Computed values

Cu(Me-amd) adsorbed on Al/Cu-terminated η2-CuAl(001) (axes b < c < a), Me-amd: N,N'-dimethylacetamidinate / rev-vdW-DF2 / d(Cu_ads–Al_surf), shortest 2.33 angstrom / nearest-neighbour distance from adsorbate Cu to surface Cu 2.44 angstrom / d(N_ads–Al_surf), shortest 2.02 angstrom / Cu–N bond length in the adsorbate 2.00 angstrom / longest C-N bond length in the adsorbate 1.48 angstrom / d_C–C of the adsorbed species 1.50 angstrom
TiB2 (P6/mmm), dissolved Zn, rich limits set by the pure elements or spontaneous vacancies, ignoring other compounds / RPBE on r²SCAN geometries (remark: not checked against measurements; may not be converged with the cell's size; this route is in doubt) / Q_int (equilibrium, Ti-rich, from the most stable site) 8.02 eV / Q_int (equilibrium, B-rich, from the most stable site) 8.91 eV
a-InGaZnO (In:Ga:Zn = 5:1:6), Zn atom (neighbours O at 1.95, 2.07 and 2.17 Å; H at 1.65 Å; nearest metal Zn at 2.80 Å; 1.65 Å from the defect) at an O vacancy with one H 2.7 Å away (charge 0; as H on metal; the missing O was bonded to 1 In and 3 Zn; the metals nearest to the vacant site are Zn at 1.9 Å, Zn at 2.0 Å, In at 2.2 Å, Zn at 2.2 Å and Zn at 3.1 Å) / LAK on r²SCAN geometries (remark: a learned potential made the glass; it may ionize in a larger cell; this form is never the stable one in HSE06) / spin-up minus spin-down s-electron count in the atomic PAW sphere 0.026 electrons / p-orbital spin population in the atom's PAW sphere 0.039 electrons / on-site d spin population (PAW sphere) 0.006 electrons
C-type Y₂O₃, Si_Y-Al_Y complex, charge 0, spin 1/2, on the Y site with 6 O at a mean 2.28 Å and the Y site with 6 O at a mean 2.28 Å, about C1 symmetry, nucleus: Y with 6 O at 2.22 to 2.79 Å, 3.91 Å from the atom with the most spin / hybrid DFT (HSE06) (remark: this charge is never the stable one) / Voronoi spin population of the atom 0.215 electrons / site-projected net spin of s character (PAW sphere) 0.015 electrons / p-orbital spin population in the atom's PAW sphere 0.040 electrons / integrated d spin density inside the atomic PAW sphere 0.086 electrons / f-electron spin density integrated over the atomic PAW sphere 0.003 electrons
low-cristobalite SiO₂(101) covered with NH₂ at an areal density of 4.9 nm⁻², surface N atom (bonded to 2 H and Si, and to Zr of the adsorbate; 0.4 Å below the adsorbate-free surface's top heavy atom) beside the adsorbed product of the step N-H* + Zr(NMe2)4 → N-Zr(NMe2)3* + HNMe2, θ = 0.61 nm⁻² / r²SCAN+rVV10 (remark: one of several forms of this termination; the surface is metastable, as it has a lower form; the product may have lower forms) / N-H bond distance 1.02 angstrom / N-Si bond distance 1.75 angstrom / d(N–Zr_ads) 2.61 angstrom
ZrHfO₄ (No. 7), Ti_Hf-Al_Hf complex, polar orthorhombic phase, Hf and Zr in alternate (001) planes, charge -2, spin 1/2, about C1 symmetry, nucleus: O with 1 Hf at 2.00 Å, 1 Zr at 2.10 Å and 1 Ti at 2.13 Å, 2.13 Å from the atom with the most spin / hybrid DFT (HSE06) / isotropic ¹⁷O hyperfine constant A_iso 1.27 MHz / anisotropic part b of the ¹⁷O hyperfine interaction (A∥ = a_iso + 2b) -2.04 MHz / ¹⁷O quadrupole coupling constant 1.75 MHz / EFG asymmetry parameter η 0.56 / Voronoi spin population of the atom 0.019 electrons / p-orbital spin population in the atom's PAW sphere 0.003 electrons
wurtzite GaN with As on 4.17% of the anion sites, stress-free, Ga48N46As2 cell / DFT (r2SCAN) (remark: not checked against measurements) / piezoelectrically stiffened longitudinal sound velocity along the c axis 7.94 km s⁻¹
2H-MoSe₂ (No. 194), Fe_Mo center / hybrid DFT (HSE06) (remark: this method missed its lab check) / maximum stable charge state, q_max 0.00 e
cubic BAs (F-43m), C on As's site next to interstitial H, charge 0, C3v symmetry, local vibrational mode: the 2nd highest of 9, shared by the defect's H and C, 2-fold degenerate / DFT (r2SCAN) / KE(defect H)/KE(mode) 0.50 / KE(defect C)/KE(mode) 0.31 / kinetic energy fraction of the mode localised on the largest contributor of the 3 B neighbours at 1.70 Å from the defect C 0.06 / mode KE fraction on one B at 1.70 Å from defect C (2nd highest of 3 values) 0.06 / fraction of the mode's kinetic energy on a B atom 1.70 Å from the defect's C atom (3rd largest fraction among 3 such atoms) 0.06
wurtzite AlN (P63mc), Cl on N's site, net spin 1 μB at charge +1 and 0 μB at charge 0, in a metastable form at charge 0 / DFT (r2SCAN) / ΔQ in the one-dimensional configuration coordinate diagram (+1/0) 1.44 amu^½ Å / maximum ionic displacement between the +1 and 0 charge states 0.13 angstrom
near-interface O interstitial in HfSiO₄/Si(001), 0.5 Å deep on the Si side of interface 2, lower Si(001)/HfSiO₄, 3 Si bonds at q = +2, 2 Si bonds at q = -2 / hybrid DFT (HSE06) (remark: one site in one model; one charge is only metastable; its rebonding leaves an atom further out short of a bond; this method missed its lab check) / Fermi energy relative to the Si VBM at which charge states 0 and -1 are equally stable 3.77 eV / depth of the (0/-1) transition level below the Si conduction band edge -2.64 eV / (0/-1) charge transition level above the VBM of amorphous HfSiO₄ 7.10 eV / thermodynamic transition level (0/-1), energy below the conduction band minimum of amorphous HfSiO₄ -1.20 eV / Fermi energy relative to the Si VBM at which charge states 0 and -2 are equally stable 2.37 eV / depth of the (0/-2) transition level below the Si conduction band edge -1.24 eV
amorphous InGaZnO₄ surface carrying 6.9 × 10¹⁴ OH/cm², band of the antisymmetric N-C stretch of CH2 bonded to C and N (mixed with the rock of CH3 bonded to C; one mode per cell) at the reacting site before the step O-H* + O-SiH2(NEt2)* → (O)2SiH2* + HNEt2 (earlier: SiH2(NEt2)2 binds at O-H and loses NEt2 as HNEt2), slab model with a cell area of 1.2 nm² / DFT-PBEsol (remark: one small patch, and a learned potential made the glass) / average interatomic distance in the bonds that stretch 1.470 angstrom
clean TiO₂(110) (rutile), reaction Ti(acnac)2* + Hacnac(g) → Ti(acnac)3* + H* (on O) (acnac = 4-iminopent-2-en-2-olate) at a top Ti atom (originally bonded to 5 O), in-plane supercell area: 1.15 nm2 / rev-vdW-DF2//r²SCAN+rVV10 (remark: not checked against measurements; a state may be metastable; crowded by its periodic images; sensitive to the slab's thickness) / ligand uptake energy (negative = exothermic) -0.42 eV
CoSi₂, non-close-packed step running along [11-2] on the (111) surface, cubic fluorite, unreconstructed, terrace termination: full Si-Co-Si layer, step height: one layer, vicinal plane: (597), terrace width: 13.2 Å, edge: second lowest in PBEsol energy at midpoint μ, least coordinated edge atom: Si (CN 5), edge composition: stoichiometric / RPBE on rescaled PBEsol geometries (remark: such dipoles came out smaller than the few measured ones) / step-induced dipole moment μ per edge repeat (μ > 0 lowers the work function) 0.464 D
β-Ga2O3 (C2/m), Ge on Ga's site next to Mg on Ga's site, charge +1, spin 1/2, on the Ga site with 4 O at a mean 1.84 Å and the Ga site with 6 O at a mean 2.00 Å, about C1 symmetry, nucleus: Ga with 4 O at 1.82 to 1.91 Å, 3.27 Å from the atom with the most spin / PBEsol on HSE06 geometries (remark: the isotropic part lacks core polarization) / Fermi contact term for ⁶⁹Ga -35.6 MHz / ⁶⁹Ga anisotropic hyperfine parameter b (A∥ = a + 2b) 1.02 MHz
HF attack on the germanium model cluster Ge(GeH₃)(OH)₂-GeH₃ with Ge–Ge bond rupture in aqueous solution, 1 further explicit water, etchant at 1 mol/L, an alternative to the lowest path found, direct path with no adduct / LC-ωPBE-D3(BJ)/SMD//B3LYP-D4 (remark: this method missed its lab check; ωB97M-V's barriers for Ge and SiGe are far above those from measured etch rates) / Δ‡G at 25 °C (greatest increase from the reactants or any preceding local minimum) 199.6 kJ/mol
(101)-oriented TiO₂/GeO₂ superlattice in the rutile structure, 1/3 cation-layer stacking, stress-free / DFT (LDA) (remark: not checked against measurements) / excess energy over the rutile end members, 0.25 TiO₂ + 0.75 GeO₂ 68.2 meV per formula unit
added Pt atom in a-Ta₄N₅, geometry-optimized from the largest cavities, site average / RPBE on r²SCAN geometries (remark: not checked against measurements; a learned potential made the glass; an estimate, as the glass settled further at some sites) / E_sol (ref. bulk Pt) 0.44 eV
amorphous LaAlO3, reaction Al-O + NH3 → Al-NH2 + H-O of one molecule with one Al-O bond, at one 1.79 Å bond picked as typical, with the attacked Al bonded to 4 O, and the leaving O to 2 Al and 1 La at angles of 93° and 126° to the bond, at the transition state / r²SCAN+rVV10 (remark: a learned potential made the glass; other bonds change too; the attacked bond doesn't fully break) / imaginary frequency (rest of the glass fixed) 1088 cm-1 / distance between the attacked Al and the leaving O 1.93 angstrom / Al–N distance (attacked atom to the molecule's N) 1.94 angstrom / distance between the attacking molecule's nitrogen and the transferring hydrogen 1.32 angstrom / internuclear distance r from the migrating H to the leaving-group O 1.21 angstrom
aqueous cleavage of the Si-H bond of Si(CH3)3-H (a cluster model of hydrogen-rich SiC or SiCO) by F⁻, explicit solvation by 3 further H2O, 1 mol dm⁻³ etchant, by an associative mechanism / PBE0-D3(BJ)/SMD//B3LYP-D4 (remark: this method missed its lab check; the change with temperature is unreliable) / log10 of the per-bond transition state theory rate in s⁻¹ at 80 °C in 1 M etchant -4.8
NH₂/H-terminated GaN(10-10) (one NH₂ on each surface Ga, one H on each surface N), gain peak (mostly the umbrella of CH3 bonded to Si) in the infrared difference spectrum (after less before, reacting groups only, field normal to the surface, 20 cm-1 line width) of the step N-H* + SiMe3(NMe2) → N-SiMe3* + HNMe2, slab model with a cell area of 1.0 nm² / r²SCAN+rVV10 (remark: the product may have lower forms) / harmonic vibrational frequency 1261 cm-1
cubic GaAs, Cl_As center, net magnetization 1 μB (q = +1), 0 μB (q = 0) / hybrid DFT (HSE06) (remark: one charge is never the lowest (negative U); from an extrapolated curve; such values missed their lab check) / energy released on relaxing charge state +1 from the equilibrium geometry of charge state 0 to its own 1.14 eV
m-hafnia, Tc incorporated on the Hf sublattice, charge +1, spin 1, about C1 symmetry, nucleus: O with 1 Tc at 2.06 Å and 3 Hf at 2.17 to 2.28 Å, 2.06 Å from the atom with the most spin / PBEsol on HSE06 geometries / isotropic ¹⁷O hyperfine constant A_iso -1.05 MHz / anisotropic part b of the ¹⁷O hyperfine interaction (A∥ = a_iso + 2b) -3.13 MHz / ¹⁷O quadrupole coupling constant -3.78 MHz / Voronoi spin population of the atom 0.054 electrons
zincite (ZnO), Alᵢ center, q = +3, defect density 1×10²⁰ cm⁻³, without phonon-carrier scattering, orientational average / r²SCAN + T-matrix and Boltzmann transport (remark: this method missed its lab check on dopants that give free carriers; the defect's scattering is probably a little low; rough, as an atom is too loosely held to be harmonic; its structure depends on the supercell's size) / relative lowering of the 300 K lattice thermal conductivity 59 % / extra thermal resistivity at T = 300 K 30 m K/kW
Ru substituting for Ni at the coincidence interface of NiAl(110) with bcc Ta(110), most stable site, one solute atom per 0.70 nm², matched at 2:3 surface cells, rotated by 0°, Ta strained by 0.1% and 0.1% / DFT (r2SCAN) (remark: an idealized interface, with no sites tried inside the Ta) / closest Ru-Al separation at the solute atom 2.52 angstrom / closest Ru-Ta separation at the solute atom 2.66 angstrom / closest Ru-Ni separation at the solute atom 2.90 angstrom / Ru solute charge from Bader analysis -2.57 e / Ru solute Voronoi volume 14.0 Å³
monoclinic P21/c ZrO₂ co-doped with Ba (3.12%) and W (3.12%) on the cation sublattice, fully relaxed Zr₃₀BaWO₆₄ supercell, one special quasi-random structure / r²SCAN+rVV10 (remark: not checked against measurements) / energy relative to the polar orthorhombic Pca2_1 phase -23.4 meV per formula unit
a-InGaZnO (In:Ga:Zn = 2:1:2), O atom (bonded to 3 In and 1 Zn at 2.09 to 2.49 Å), defect-free quenched configuration #6 / LAK on r²SCAN geometries (remark: such values missed their lab check; a learned potential made the glass) / ¹⁷O quadrupolar coupling constant C_Q 4.51 MHz
non-crystalline In-Zn oxide of metal composition In:Zn = 1:1, In atom (with a share of the trapped electrons; neighbours O at 2.14, 2.18, 2.25 and 2.38 Å; nearest metal In at 3.00 Å; 1.71 Å from the defect) at an O vacancy with one H 2.2 Å away (charge -1; as H on metal; the missing O was bonded to 2 In and 1 Zn; the metals nearest to the vacant site are Zn at 1.7 Å, In at 1.7 Å, In at 1.9 Å, Zn at 3.1 Å and Zn at 3.5 Å) / LAK on r²SCAN geometries (remark: such values missed their lab check, which had only other elements; a learned potential made the glass; it may ionize in a larger cell; metals trap two of the electrons, and in HSE06 such forms are almost never as stable as charge +1) / quadrupole coupling constant C_Q of ¹¹⁵In -245 MHz / EFG asymmetry parameter η 0.41
aqueous [Co(C2H8N2)2(H2O)2]³⁺, octahedral, singlet, ligand bound by 4 amine N; ligand, in any protonation state: ethylenediamine / ωB97M-V/SMD//B3LYP-D4 with 12 explicit outer waters / sum of IAO charges on the outer-shell water molecules 0.49 e
the gas-phase protolysis GeH2(OH)2 + H2O → GeH(OH)3 + H2 / transition-state theory with Eckart tunneling on r²SCAN-D4//ωB97X-D3(BJ) (remark: the same calculation in ωB97M-V missed its lab check on rates) / log10 k at 100 °C (high-pressure limit, k in cm³ molecule⁻¹ s⁻¹) -31.6 / log10 k at 200 °C (high-pressure limit, k in cm³ molecule⁻¹ s⁻¹) -27.9 / log10 k at 300 °C (high-pressure limit, k in cm³ molecule⁻¹ s⁻¹) -25.4 / log10 k at 400 °C (high-pressure limit, k in cm³ molecule⁻¹ s⁻¹) -23.6
H interstitial near the o-HfO₂(100)/a-Al₂O₃ interface, site in a-Al₂O₃ at 3.5 Å from interface no. 1, bound to 1 O in the +1 state and to 2 Al in the -1 state / hybrid DFT (HSE06) (remark: one site in one model; a metastable level; its depth differs with its charge; this method missed its lab check; includes rebonding) / Franck–Condon level for the 0 → +1 charge change, measured up from the VBM of orthorhombic HfO₂ 0.52 eV / Franck-Condon shift in the final state of the 0 → +1 charge transition 5.24 eV / ΔQ = (Σ mi ΔR_i²)^½ between charge states +1 and 0 8.2 amu^½ Å
the gas-phase silylation SiH2I2 + SiH2Cl2 → SiH2ISiHCl2 + HI / ωB97X-D3(BJ) / entropy of the singlet transition state relative to the separated reactants at 298 K and 1 bar -158.3 J/(mol K) / zero-point vibrational energy contribution to the enthalpy of activation from separated reactants along the singlet path -4.0 kJ/mol